First-principles data

[r2SCAN with spin–orbit coupling] hexagonal holmium(III) hydroxide, conduction electrons: Seebeck coefficient at 300 K and a carrier concentration of 1e+18 cm⁻³ = -421 μV/K, Seebeck coefficient at 300 K and a carrier concentration of 1e+19 cm⁻³ = -229 μV/K, Seebeck coefficient at 300 K and a carrier concentration of 1e+20 cm⁻³ = -78 μV/K
[r2SCAN+rVV10 and HSE06] RbCeS2 (space group R-3m): static εr = 10.7
[HSE06 with spin–orbit coupling] Cs3OCl (space group Pnma), hole carriers (remark: The holes are so heavy that they may hop rather than move in bands, which the calculation assumes): Seebeck coefficient at 900 K and a carrier concentration of 1e+18 cm⁻³ = 861 μV/K, Seebeck coefficient at 900 K and a carrier concentration of 1e+19 cm⁻³ = 662 μV/K, Seebeck coefficient at 900 K and a carrier concentration of 1e+20 cm⁻³ = 464 μV/K, Seebeck coefficient at 900 K and a carrier concentration of 1e+21 cm⁻³ = 266 μV/K
[r2SCAN with spin–orbit coupling] vacancy-ordered double perovskite Rb2TeBr6 (space group Fm-3m), holes: Seebeck coefficient at 900 K and a carrier concentration of 1e+18 cm⁻³ = 753 μV/K, Seebeck coefficient at 900 K and a carrier concentration of 1e+19 cm⁻³ = 555 μV/K, Seebeck coefficient at 900 K and a carrier concentration of 1e+20 cm⁻³ = 355 μV/K, Seebeck coefficient at 900 K and a carrier concentration of 1e+21 cm⁻³ = 150 μV/K
[r²SCAN] Cu2CdO4 (space group I41/a): average Cu vibrational frequency ωav = 283 cm⁻¹, average Cd vibrational frequency ωav = 123 cm⁻¹, average O vibrational frequency ωav = 458 cm⁻¹
[r²SCAN] Nb3Ga2 (space group P4/mbm): vibrational free energy at 50 K = 36 meV per atom, vibrational free energy at 100 K = 34 meV per atom, vibrational free energy at 200 K = 19 meV per atom, vibrational free energy at 298 K = -7 meV per atom, vibrational free energy at 600 K = -126 meV per atom, vibrational free energy at 1000 K = -344 meV per atom
[r²SCAN] Hf2ZrN4 (space group Cmcm): root mean square displacement (RMSD) of N along the crystallographic a axis at 298 K = 0.061 angstrom, r.m.s. amplitude of vibration of nitrogen parallel to the b axis at 298 K = 0.063 angstrom, √⟨u_c²⟩ of N at 298 K = 0.072 angstrom
[r2SCAN with spin–orbit coupling] Sr3Hf2O7 (space group Ccce), holes: Seebeck coefficient at 300 K and a carrier concentration of 1e+18 cm⁻³ = 628 μV/K, Seebeck coefficient at 300 K and a carrier concentration of 1e+19 cm⁻³ = 431 μV/K, Seebeck coefficient at 300 K and a carrier concentration of 1e+20 cm⁻³ = 244 μV/K, Seebeck coefficient at 300 K and a carrier concentration of 1e+21 cm⁻³ = 108 μV/K
[r²SCAN] Sr3Mo2N6 (space group Imm2) (remark: signs depend on the cell's orientation): piezoelectric constant e15 = 0.83 C/m², piezoelectric constant e24 = 0.29 C/m², piezoelectric constant e31 = 0.21 C/m², piezoelectric constant e32 = 0.12 C/m², piezoelectric constant e33 = 1.82 C/m²
[r2SCAN and HSE06] double perovskite Ca2ScOsO6: maximum polar-mode LO frequency ωLO = 772 cm⁻¹
[r²SCAN] Nd3CuSiS7 (space group P6_3): Froehlich coupling parameter of the electron polaron = 1.44, polaron binding energy E_pol (electron) = 47 meV, conduction-band polaron mass = 0.98 m_e, hole–LO-phonon Fröhlich coupling αh = 2.09, stabilisation energy of the hole polaron = 68 meV, m_pol (holes) = 2.2 m_e
[r²SCAN] CaAuAs (space group P6_3/mmc): √⟨u_c²⟩ of Ca at 298 K = 0.103 angstrom, 298 K rms displacement ⟨u_⊥c²⟩^(1/2) of calcium atoms = 0.116 angstrom, √⟨u_c²⟩ of Au at 298 K = 0.131 angstrom, 298 K rms displacement ⟨u_⊥c²⟩^(1/2) of gold atoms = 0.104 angstrom, √⟨u_c²⟩ of As at 298 K = 0.139 angstrom, 298 K rms displacement ⟨u_⊥c²⟩^(1/2) of arsenic atoms = 0.090 angstrom
[r²SCAN] MgTiN2 (space group Pnma): static εr = 80.0
[r²SCAN] MnFe4SiB2 (space group I4/mcm), at 300 K (remark: metallic, and in good metals electrons carry most of the heat; the lattice part leaves out scattering by electrons, so may be too high): a-axis lattice thermal conductivity = 16 W/(m·K), b-axis lattice thermal conductivity = 16 W/(m·K), phonon thermal conductivity parallel to c = 16 W/(m·K)
[r2SCAN+rVV10] La2GeI2 (space group R-3m): rms vibrational amplitude of lanthanum along a single axis at T = 0 K = 0.037 angstrom, rms vibrational amplitude of germanium along a single axis at T = 0 K = 0.044 angstrom, rms vibrational amplitude of iodine along a single axis at T = 0 K = 0.044 angstrom
[r2SCAN with spin–orbit coupling] Cu3NbTe3S (space group R3m), conduction electrons (remark: The undoped crystal's own electrons and holes change the coefficient by 10 μV/K or more up to 10¹⁸ per cm³ at 900 K, and the second set's often at heavier doping and lower temperature too. Those values hang on the gap, and on giving electrons and holes the same relaxation time. r2SCAN usually makes a gap too narrow. HSE06 gives these bands a gap of 1.39 eV): Seebeck coefficient at 900 K and a carrier concentration of 1e+18 cm⁻³ = -434 μV/K, Seebeck coefficient at 900 K and a carrier concentration of 1e+19 cm⁻³ = -533 μV/K, Seebeck coefficient at 900 K and a carrier concentration of 1e+20 cm⁻³ = -340 μV/K, Seebeck coefficient at 900 K and a carrier concentration of 1e+21 cm⁻³ = -151 μV/K